Formula, System, Functional, Remark, Result
"NH2/H-terminated Si(100)-(2×1) (one of each per dimer, all NH2 on the same side of the dimer row)", "reaction Ru(tmm)(CO)3 → Ru(tmm)(CO)2* + CO (Ru(tmm)(CO)3 = tricarbonyl(trimethylenemethane)ruthenium) at a full inhibitor layer of butanethiol (bound by BuSH + NH2* → C4H9S* + NH3; 3.4 per nm²), less one molecule per cell,, 1.18 nm² cell, gas at 10 Pa", transition-state theory on rev-vdW-DF2//r2SCAN+rVV10, not checked against measurements; an unconfirmed saddle; with estimated vibrations, log10 of the rate constant of the reaction from the adsorbed state in s⁻¹ (250 °C) -4.1
bare Cu(111), "reaction Ru(PhEt)(Et-chd) → Ru(PhEt)* + Et-chd* (Ru(PhEt)(Et-chd) = (1-ethyl-1,4-cyclohexadiene)(ethylbenzene)ruthenium) at a full inhibitor layer of acetylacetone (enol) (bound by Hacac → C5H7O2* + ½ H2; 2.7 per nm²), 1.48 nm² cell, gas at 10 Pa", transition-state theory on rev-vdW-DF2//r2SCAN+rVV10, "not checked against measurements; a spectator ligand has slipped on or left its metal; an unconfirmed saddle; the inhibitors move aside, over an unknown barrier; with estimated vibrations", log10 of the rate constant of the reaction from the adsorbed state in s⁻¹ (250 °C) -10.3
W(110) (clean surface), "reaction [C2H3O2]* + HfCp(OMe)3 → OMe* + [C2H3O2]Hf(C5H5)(OMe)2* (HfCp(OMe)3 = (cyclopentadienyl)trimethoxohafnium) at a full inhibitor layer of acetic acid (bound by AcOH → C2H3O2* + ½ H2; 7.4 per nm²), less one molecule per cell,, 1.48 nm² cell, gas at 10 Pa", transition-state theory on optB88-vdW//r2SCAN+rVV10, "not checked against measurements; from a constrained structure, not a true saddle; with estimated vibrations", log10 of the rate constant of the reaction from the adsorbed state in s⁻¹ (250 °C) -39.1
Ru(0001) (clean surface), "reaction HfCp(NMe2)3 → C11H22HfN3* + H* (by C-H scission; HfCp(NMe2)3 = (cyclopentadienyl)tris(dimethylamido)hafnium) at a full inhibitor layer of butyltrihydroxysilane (bound by Si(nBu)(OH)3 → SiC4H11O3* + ½ H2; 5.1 per nm²), 1.57 nm² cell, gas at 10 Pa", transition-state theory on rev-vdW-DF2//r2SCAN+rVV10, "not checked against measurements; from a constrained structure, not a true saddle; with estimated vibrations", log10 of the rate constant of the reaction from the adsorbed state in s⁻¹ (250 °C) -57.3
amorphous HfO2 with 6.7 OH per 100 Å² of surface, "reaction O-H* + HfCp(OMe)3 → O-Hf(C5H5)(OMe)2* + MeOH (HfCp(OMe)3 = (cyclopentadienyl)trimethoxohafnium) at a full inhibitor layer of butanethiol (bound by BuSH + OH* → C4H9S* + H2O; 3.3 per nm²), 1.19 nm² cell, gas at 10 Pa", transition-state theory on ωB97M-V//r2SCAN+rVV10, "not checked against measurements; a surface atom is drawn up, over an unknown barrier; an unconfirmed saddle; one patch of a glass that a learned potential made; with estimated vibrations", log10 of the rate constant of the reaction from the adsorbed state in s⁻¹ (250 °C) -3.2
amorphous Si3N4 with surface densities of 4.3 NH2 and 4.3 NH per nm², "reaction N-[C6H12BO2]* + HfCl4 → N-HfCl3* + [C6H12BO2]Cl at a full inhibitor layer of pinacolborane (bound by HBpin + H* → BC6H12O2* + H2; 1.7 per nm²), 1.16 nm² cell, gas at 10 Pa", transition-state theory on HSE06-D3(BJ)//r2SCAN+rVV10, not checked against measurements; an unconfirmed saddle; its edge-sharing tetrahedra may be unusually reactive; one patch of a glass that a learned potential made; the slab has a lower form; with estimated vibrations, log10 of the rate constant of the reaction from the adsorbed state in s⁻¹ (250 °C) -4.3
amorphous SiO2 with 4.1 OH per 100 Å² of surface, "reaction O-[C3H9Si]* + GaCl3 → O-GaCl2* + [C3H9Si]Cl at a full inhibitor layer of (dimethylamino)trimethylsilane (bound by SiMe3(NMe2) + H* → SiC3H9* + C2H7N; 2.8 per nm²), 1.45 nm² cell, gas at 10 Pa", transition-state theory on optB88-vdW//r2SCAN+rVV10, not checked against measurements; one patch of a glass that a learned potential made; the slab has a lower form; with estimated vibrations, log10 of the rate constant of the reaction from the adsorbed state in s⁻¹ (250 °C) -2.3
native-oxide model for ruthenium consisting of a disordered RuO2 layer on Ru(0001) with 3.8 OH per square nanometre, "reaction Ru(acac)3 → C15H20O6Ru* + H* (by C-H scission; Ru(acac)3 = tris(acetylacetonato)ruthenium), 1.57 nm² cell, gas at 10 Pa", transition-state theory on optB88-vdW//r2SCAN+rVV10, r2SCAN+rVV10 missed its lab check on sticking probabilities; its electronic state is in doubt; one patch of a glass that a learned potential made; with estimated vibrations, log10 of the rate constant of the reaction from the adsorbed state in s⁻¹ (250 °C) 1.7
pristine TiN(100), "reaction MoCl5 → MoCl4* + Cl* at a full inhibitor layer of CF3C2H4SH (bound by CF3C2H4SH → C3H4SF3* + ½ H2; 5.6 per nm²), 1.78 nm² cell, gas at 10 Pa", transition-state theory on rev-vdW-DF2//r2SCAN+rVV10, "not checked against measurements; from a constrained structure, not a true saddle; the top may be a constrained point on the way into the layer; with estimated vibrations", log10 of the rate constant of the reaction from the adsorbed state in s⁻¹ (400 °C) -28.1
hydroxylated (0001) surface of hexagonal La2O3 with 10.0 OH groups per nm², "reaction O-H* + Hf(NMe2)4 → O-Hf(NMe2)3* + HNMe2 (Hf(NMe2)4 = tetrakis(dimethylamido)hafnium) at a full inhibitor layer of butanethiol (bound by BuSH + OH* → C4H9S* + H2O; 5.8 per nm²), less one molecule per cell,, 1.20 nm² cell, gas at 10 Pa", transition-state theory on optB88-vdW//r2SCAN+rVV10, "not checked against measurements; from a constrained structure, not a true saddle; the slab has a lower form; the surface has many forms, and lower ones may exist; with estimated vibrations", log10 of the rate constant of the reaction from the adsorbed state in s⁻¹ (250 °C) -44.0
Mo(110) (clean surface), "reaction Al(iBu)3 → Al(iBu)2* + iBu* (Al(iBu)3 = triisobutylaluminium) at a full inhibitor layer of aniline (bound by aniline → C6H6N* + ½ H2; 2.6 per nm²), 1.54 nm² cell, gas at 10 Pa", transition-state theory on optB88-vdW//r2SCAN+rVV10, "not checked against measurements; from a constrained structure, not a true saddle; with estimated vibrations", log10 of the rate constant of the reaction from the adsorbed state in s⁻¹ (250 °C) -26.0
amorphous WO3 with 4.1 OH/nm² (model of the native oxide on W), "reaction C6H11* + H2O → C6H12O + H* at a full inhibitor layer of 3-hexyne (bound by hexyne + H* → C6H11*; 2.7 per nm²), 1.46 nm² cell, gas at 10 Pa", transition-state theory on HSE06-D3(BJ)//r2SCAN+rVV10, "r2SCAN+rVV10 missed its lab check on layers' densities and losses; an approximate top, which may be no true saddle; one patch of a glass that a learned potential made; with estimated vibrations", log10 of the rate constant of the reaction from the adsorbed state in s⁻¹ (250 °C) -10.2